Cs₂Sc₂Sb₂S in I4/mmm, #139 by r2SCAN+rVV10 → sunlight absorbed by an opaque piece 68 %, daylight through a 10 nm film 45 %, width of hyperbolic range 0.00 eV, mean interband ε2 from 800 to 2500 nm 4.4
HoCoIn₅ intermetallic in P4/mmm, #123 by DFT (r2SCAN) → elastic constant (C11) 139 GPa, elastic constant (C12) 44.8 GPa, elastic constant (C13) 50.3 GPa, elastic constant (C33) 137 GPa, elastic constant (C44) 35.5 GPa, elastic constant (C66) 44.1 GPa
C10H8MnO6 in C2/c by r2SCAN+rVV10 → volume 10.1 Å³/atom
ZnInF₃ (zinc indium fluoride) in Cmcm, #63 by r2SCAN+rVV10 → electrons per atom (filled shells, Zn 3d) 10, band centre from the valence band top (filled shells, Zn 3d) -6.09 eV, electrons per atom (filled shells, In 5s) 1.4, band centre from the valence band top (filled shells, In 5s) -3.55 eV, electrons per atom (filled shells, In 5p) 0.8, band centre from the valence band top (filled shells, In 5p) -4.13 eV
CsAlTe3 in P21/c by r2SCAN+rVV10 → nearest neighbours (Al–Te) 2.61 Å, nearest neighbours (Cs–Te) 3.84 Å
Mg₆Ni₁₆As₇ (magnesium nickel arsenide) in Fm3̄m, #225 by DFT (r2SCAN) → states at the Fermi level 0.42 per eV per atom
NaThCoH₆ (sodium thorium cobalt hydride) in F4̄3m, #216 by r2SCAN shifted to the HSE06 gap → refractive index at long wavelengths 2.64, electronic permittivity 6.99, refractive index at 589 nm 3.06, onset of direct absorption at 1 per μm 2.40 eV, computed onset above band gap 0.45 eV, onset of direct absorption at 10 per μm 2.56 eV
Cs₆HCl₃F₂ in C2/m, #12 by r2SCAN+rVV10 → nearest neighbours (Cs–F) 3.04 Å, nearest neighbours (Cs–H) 3.13 Å, nearest neighbours (Cs–Cl) 3.36 Å
Ni₃CoF₈ (nickel cobalt fluoride) in C222, #21 by r2SCAN+U shifted to the HSE06 gap → refractive index at long wavelengths 1.52, electronic permittivity 2.31, refractive index at 589 nm 1.53, birefringence at long wavelengths 0.033, birefringence at 589 nm 0.035, Abbe number 61
C₁₈H₄₈Si₄Sn in R3, #146 by r2SCAN+rVV10 → energy above hull 69 meV/atom, cohesive energy 4.04 eV/atom, density 1.26 g/cm³, formation energy with spin-orbit coupling -0.186 eV/atom
M-fergusonite TmNbO₄ by r2SCAN shifted to the HSE06 gap → refractive index at 589 nm (along b) 2.09, refractive index at 589 nm (nearly perpendicular to the bc plane) 2.13, refractive index at 589 nm (at 8° from c) 2.22
La₂AlSi (lanthanum aluminum silicide) in Pmc2₁, #26 by DFT (r2SCAN) → volume 27.8 Å³/atom
SrTi₈S₁₆ (strontium titanium sulfide) in P3̄m1, #164 by r2SCAN+rVV10 → interband ε2 (3 eV) 3.7, interband ε2 (5 eV) 8.6
Ca2MnSbO6 in P21/m by hybrid DFT (HSE06) → computed band gap 2.30 eV
MgIrZn2 in Fm-3m by DFT (r2SCAN) → volume 14.4 Å³/atom
Ti₁₁Co₄Pt₉ intermetallic in P2/m, #10 by DFT (r2SCAN) → mean Bader charge (Ti) 1.46 e, mean Bader charge (Co) -0.92 e, mean Bader charge (Pt) -1.38 e